[r²SCAN, by a search for non-collinear orders] Tl4RhRu3O14 (No. 166): M_tot (noncollinear) = 0.00 μB per formula unit